First-principles data

theta-alumina, Hf(Al)-V(O), charge 0, spin 1/2, on the Al site with 6 O at a mean 1.93 Å and the O site with 3 Al at a mean 1.79 Å, about Cs symmetry, nucleus: Al with 3 O at 1.78 to 1.83 Å, 2.86 Å from the atom with the most spin, mean of 2 alike; hybrid DFT (HSE06) (remark: the isotropic part lacks core polarization); aluminum-27 A-tensor principal value closest to zero: 184 MHz; ²⁷Al principal hyperfine constant Aii (middle in magnitude): 192 MHz; principal ²⁷Al hyperfine coupling of largest magnitude: 233 MHz
wurtzite AlN (space group P63mc), C on N's site next to C on N's site, charge -1, spin 1/2, about Cs symmetry, nucleus: Al with 3 N at 1.90 to 1.91 Å and 1 C at 1.96 Å, 4.71 Å from the atom with the most spin; hybrid DFT (HSE06) (remark: the isotropic part lacks core polarization); aluminum-27 A-tensor principal value closest to zero: 55.5 MHz; ²⁷Al principal hyperfine constant Aii (middle in magnitude): 55.6 MHz; principal ²⁷Al hyperfine coupling of largest magnitude: 86.4 MHz
cubic yttrium oxide, Al(Y)-V(O), charge +1, spin 1/2, on the Y site with 6 O at a mean 2.28 Å, about C1 symmetry, nucleus: Al with 4 O at 1.83 to 1.88 Å, part of the defect, 3.72 Å from the atom with the most spin; hybrid DFT (HSE06) (remark: the isotropic part lacks core polarization); aluminum-27 A-tensor principal value closest to zero: -4.07 MHz; ²⁷Al principal hyperfine constant Aii (middle in magnitude): -6.50 MHz; principal ²⁷Al hyperfine coupling of largest magnitude: -6.62 MHz
monoclinic ZrO2 (space group P21/c), Al on Zr's site next to N on O's site, charge -1, spin 1/2, on the O site with 3 Zr at a mean 2.09 Å, about C1 symmetry, nucleus: Al with 5 O at 1.86 to 2.10 Å and 1 N at 2.00 Å, part of the defect, 2.0 Å from the atom with the most spin; hybrid DFT (HSE06) (remark: this charge is never the stable one; the isotropic part lacks core polarization); aluminum-27 A-tensor principal value closest to zero: -31.9 MHz; ²⁷Al principal hyperfine constant Aii (middle in magnitude): -33.3 MHz; principal ²⁷Al hyperfine coupling of largest magnitude: -34.3 MHz